| formula | space group | case | method | high-frequency dielectric constant ε∞ used in the AMSET calculation |
|---|---|---|---|---|
| BiNbO4 | Pnna | - | perturbation theory (r²SCAN) | 5.6 |
| Cu2S4SnZn | Pmn21, no. 31 | temperature: 600, bands: hse06, carriers: holes, doping: 19 | perturbation theory (r²SCAN) | 8.8 |
| arsenopyrite-type RuSbTe | P21/c, no. 14 | - | perturbation theory (r²SCAN) | 19.9 |
| Bi2SnTe4 | R-3m, no. 166 | - | perturbation theory (r²SCAN) | 29.1 |
| AsCd2P3Sn2 | C2, no. 5 | - | perturbation theory (r²SCAN) | 11.4 |
| AlCuSSe | Cc, no. 9 | temperature: 600, bands: hse06, carriers: holes, doping: 19 | perturbation theory (r²SCAN) | 6.5 |
| Cu2MgSe4Si | Pmn21, no. 31 | - | perturbation theory (r²SCAN) | 7.1 |
| BiInS3 | Pnma, no. 62 | temperature: 600, bands: hse06, carriers: holes, doping: 19 | perturbation theory (r²SCAN) | 8.8 |
| inverse spinel In2MgO4 | Imma, no. 74 | - | perturbation theory (r²SCAN) | 4.0 |
| Mg4STe3 | Pmm2, no. 25 | - | perturbation theory (r²SCAN) | 4.8 |
| GaTe2Tl | I4/mcm, no. 140 | - | perturbation theory (r²SCAN) | 11.1 |
| Hg2O4W | C2/c, no. 15 | temperature: 900, bands: hse06, carriers: holes, doping: 19 | perturbation theory (r²SCAN+U) | 5.6 |
| Sr4SeS3 | C2/m | - | perturbation theory (r²SCAN) | 4.4 |
| rucklidgeite (Bi2PbTe4) | R-3m, no. 166 | temperature: 600, bands: hse06, carriers: holes, doping: 19 | perturbation theory (r²SCAN) | 24.6 |
| zinc-blende BePo | - | - | perturbation theory (r²SCAN) | 8.4 |
| Mg3TeSe2 | Cc | - | perturbation theory (r²SCAN) | 4.5 |
| Cd2PI | I-42d | - | perturbation theory (r²SCAN) | 6.2 |
| Cd2SeTe3Zn2 | C2, no. 5 | - | perturbation theory (r²SCAN) | 7.5 |
| N4SnSr4 | P-1, no. 2 | - | perturbation theory (r²SCAN) | 6.0 |
| stannite Cu2SiTe4Zn | I-42m, no. 121 | - | perturbation theory (r²SCAN) | 11.1 |
| InSnTe3 | R-3, no. 148 | temperature: 900, bands: hse06, carriers: electrons, doping: 19 | perturbation theory (r²SCAN) | 12.8 |
| InSbSe3 | P21/m | - | perturbation theory (r²SCAN) | 13.8 |
| Cd4SeS3 | Pmn21 | - | perturbation theory (r²SCAN) | 5.6 |
| Cu2CdGeSe2S2 | C2 | - | perturbation theory (r²SCAN) | 9.7 |